Calculated properties

Q: What does PBEsol ΔSCF on r2SCAN+rVV10 geometries give for a C atom (bonded to 2 F and C) of intact adsorbed hexafluorobutadiene on bare, unpassivated (10-10) AlN (coverage 1.08 per nm²) (remark: not checked against measurements; at best metastable, as a reacted form is lower; less sure, as electrons probably drifted into a level that the hole pulls down)?
A: The C 1s core-level shift with respect to C bound to 2 F and another C in gaseous C4F6 is -1.41 eV.

Q: What does PBEsol ΔSCF on r2SCAN+rVV10 geometries give for a C atom (in C5H14OSbSiTe; bonded to 3 H and Si; one of 3 alike) of the adsorbed product of the step O-Sb(OEt)2* + Te(SiMe3)2 → O-Sb(OEt)(Te(SiMe3))* + SiMe3(OEt) (earlier: Sb(OEt)3 binds at O-H and loses OEt as EtOH) on α-cristobalite SiO2 (101) with silanol number αOH = 4.9 nm⁻² (single silanols) (coverage 0.61 per nm²) (remark: not checked against measurements; the product may have lower forms; less sure, as electrons probably drifted into a level that the hole pulls down)?
A: The core-level C 1s binding-energy shift (relative to C bonded to 3 H and Si in gaseous Te(SiMe3)2) is -0.03 eV.

Q: What does HSE06 ΔSCF on r2SCAN+rVV10 geometries give for a C atom (bonded to 3 H and C; one of 2 alike) of intact adsorbed acetylacetone (enol) on adsorbate-free Si(111) (2×2) surface with adatoms and rest atoms (coverage 0.65 per nm²) (remark: not checked against measurements; the real surface's full reconstruction is left out; at best metastable, as a reacted form is lower)?
A: The C 1s core-level shift relative to C bonded to 3 H and C in gas-phase Hacac, averaged over 2 such atoms is -1.79 eV.

Task: estimate the PBEsol ΔSCF on HSE06 geometries result for a C atom (bonded to 4 Si at 1.83 to 1.90 Å; 3.1 Å from the defect's centre; 2.2 Å into the 4H-SiC from the interface) at Si on C's site (charge 0; 3.7 Å into the 4H-SiC from the interface) in a stack of SiO2 on 4H-SiC(11-20) (remark: atoms' shifts narrowly missed their lab check; one small model of the interface).
Answer: ΔBE (C 1s, same atom, with defect minus without) -0.03 eV, C 1s binding-energy shift excluding final-state screening, vs. the same atom with no defect 0.03 eV and C 1s ΔBE, final-state part (with defect minus without, same atom) -0.06 eV

Task: estimate the HSE06 ΔSCF on r2SCAN+rVV10 geometries result for a C atom (bonded to 3 H and C; one of 2 alike) of intact adsorbed Ru(EtCp)2 on bare (001) surface of monoclinic HfO2 (coverage 0.95 per nm²) (remark: not checked against measurements; the surface is metastable, as it has a lower form; partly dissociated, with a bond stretched by over 18%; a bond of the surface opens).
Answer: core-level C 1s binding-energy shift (relative to C bonded to 3 H and C in gaseous Ru(EtCp)2) -0.03 eV

Task: estimate the HSE06 ΔSCF on r2SCAN+rVV10 geometries result for a C atom (in C2H3O2; bonded to 3 H and C) of reacted acetic acid (split into C2H3O2 (on Si) and H (on N)) on bare β-Si3N4(10-10) (coverage 0.76 per nm²) (remark: not checked against measurements; other products may be lower; less sure, as electrons probably drifted into a level that the hole pulls down).
Answer: C 1s core-level shift with respect to C bound to 3 H and another C in gaseous AcOH 1.12 eV

Task: estimate the r2SCAN ΔSCF on r2SCAN+rVV10 geometries result for a C atom (bonded to 3 H and N; one of 4 alike) of intact adsorbed Mo(NtBu)2(NMe2)2 on uncovered (0001) face of ruthenium (coverage 0.63 per nm²) (remark: not checked against measurements; partly dissociated, with a bond stretched by over 18%).
Answer: core-level C 1s binding-energy shift (relative to C bonded to 3 H and N in gaseous Mo(NtBu)2(NMe2)2, after adding the adsorbate-free surface's work function) -0.54 eV, initial-state part of the C 1s shift (relative to C bonded to 3 H and N in gaseous Mo(NtBu)2(NMe2)2, after adding the adsorbate-free surface's work function) 1.59 eV and final-state (screening) part of the C 1s shift (relative to C bonded to 3 H and N in gaseous Mo(NtBu)2(NMe2)2, after adding the adsorbate-free surface's work function) -2.13 eV

Q: What does HSE06 ΔSCF on r2SCAN+rVV10 geometries give for a C atom (bonded to O and Mo, and to O of the surface) of intact adsorbed Mo(CO)6 on hydroxylated wurtzite ZnO(0001), with 5.6 bridging OH per nm² (coverage 0.92 per nm²) (remark: not checked against measurements; the slab has an unscreened polarization field; a bond of the surface opens; less sure, as electrons probably drifted into a level that the hole pulls down)?
A: The core-level C 1s binding-energy shift relative to C bonded to O and Mo in gaseous hexacarbonylmolybdenum is -3.83 eV.

Task: estimate the r2SCAN ΔSCF on r2SCAN+rVV10 geometries result for a C atom (bonded to 2 H, N and C; one of 6 alike) of intact adsorbed Ta(NtBu)(NEt2)3 on uncovered (110) face of molybdenum (coverage 0.65 per nm²) (remark: not checked against measurements).
Answer: core-level C 1s binding-energy shift (relative to C bonded to 2 H, N and C in gaseous Ta(NtBu)(NEt2)3, a mean over 6 such atoms, after adding the adsorbate-free surface's work function) -0.72 eV, initial-state part of the C 1s shift (relative to C bonded to 2 H, N and C in gaseous Ta(NtBu)(NEt2)3, a mean over 6 such atoms, after adding the adsorbate-free surface's work function) 1.33 eV and final-state (screening) part of the C 1s shift (relative to C bonded to 2 H, N and C in gaseous Ta(NtBu)(NEt2)3, a mean over 6 such atoms, after adding the adsorbate-free surface's work function) -2.05 eV

Q: What does r2SCAN ΔSCF give for Cl on C's site next to Si on C's site in 4H-SiC (space group P63mc) (4H polytype, charge +1, on the C site with 4 Si at 1.88 to 1.90 Å and the C site with 4 Si at 1.89 Å, atom: C with 4 Si at 1.82 to 1.91 Å, 3.1 Å from the defect) (remark: such values missed their lab check)?
A: The C 1s BE shift referenced to the same crystallographic site in the pristine host is 0.75 eV, the C 1s core-level binding energy shift relative to the average over C sites in the perfect crystal is 0.73 eV, the C 1s BE shift due to initial-state effects, relative to the same lattice site in the pristine bulk is 0.80 eV and the ΔEB(C 1s) due to final-state effects (vs. the same site in the pristine host) is -0.05 eV.

Task: estimate the HSE06 ΔSCF on r2SCAN+rVV10 geometries result for a C atom (in CH3; bonded to 3 H, and to Ge of the surface; one of 2 alike) of the adsorbed product of the step InMe2* → InMe* + Me* (earlier: InMe3 dissociates at its bond to Me) on bare Ge(100) in the p(2×2) buckled-dimer reconstruction (coverage 0.78 per nm²) (remark: not checked against measurements; the product may have lower forms).
Answer: C 1s core-level shift relative to C bonded to 3 H and In in gas-phase InMe3 -0.76 eV

Q: What does r2SCAN ΔSCF on r2SCAN+rVV10 geometries give for a C atom (bonded to H and 2 C; one of 2 alike) of intact adsorbed pyrrole on hydroxylated monoclinic ZrO2(-111), with 4.5 bridging OH per nm² (coverage 0.75 per nm²) (remark: not checked against measurements)?
A: The core-level C 1s binding-energy shift (relative to C bonded to H and 2 C in gaseous pyrrole) is -0.77 eV, the initial-state part of the C 1s shift (relative to C bonded to H and 2 C in gaseous pyrrole) is 0.45 eV and the final-state (screening) part of the C 1s shift (relative to C bonded to H and 2 C in gaseous pyrrole) is -1.22 eV.

Q: What does PBEsol ΔSCF on r2SCAN+rVV10 geometries give for a C atom (bonded to 3 H and N; one of 6 alike) of intact adsorbed Sb(NMe2)3 on uncovered (111) face of copper (coverage 1.14 per nm²) (remark: not checked against measurements)?
A: The core-level C 1s binding-energy shift (relative to C bonded to 3 H and N in gaseous Sb(NMe2)3, after adding the adsorbate-free surface's work function) is -1.08 eV.

Q: What does r2SCAN ΔSCF on r2SCAN+rVV10 geometries give for a C atom (bonded to 3 H and Al) of intact adsorbed AlMe2Cl on uncovered, distorted (100) face of TaN in its cubic phase (coverage 0.65 per nm²) (remark: not checked against measurements; the thin slab distorts; the surface is metastable, as it has a lower form; the slab is probably too thin, so it may be 0.4 eV off; the hole is probably overscreened in this small cell)?
A: The vacuum-referenced C 1s BE shift (adsorbate-free substrate's work function added) from the vapor-phase Me2AlCl value for C with bonds to 3 H and Al is -2.00 eV and the final-state (screening) part of the C 1s shift (relative to C bonded to 3 H and Al in gaseous AlMe2Cl, after adding the adsorbate-free surface's work function) is -1.55 eV.

Q: What does HSE06 ΔSCF on r2SCAN+rVV10 geometries give for a C atom (bonded to 3 H and C; one of 2 alike) of intact adsorbed AlMe2(OiPr) on bare, unpassivated (100) MgO (coverage 0.71 per nm²) (remark: not checked against measurements)?
A: The C 1s binding energy minus that of C bonded to 3 H and one C in gaseous AlMe2(OiPr) is -1.00 eV.

Task: estimate the PBEsol ΔSCF on r2SCAN+rVV10 geometries result for a C atom (in C10H14IrO4; bonded to O and 2 C; C-O 1.28 Å, C-C 1.40 to 1.50 Å; one of 2 alike) of the adsorbed product of the step O-H* + Ir(acac)3 → O-Ir(acac)2* + Hacac on hydroxylated α-Al2O3(0001), with 15.3 bridging OH per nm² (coverage 0.73 per nm²) (remark: not checked against measurements; the product may have lower forms; less sure, as electrons probably drifted into a level that the hole pulls down).
Answer: core-level C 1s binding-energy shift (relative to C bonded to O and 2 C in gaseous Ir(acac)3) -1.09 eV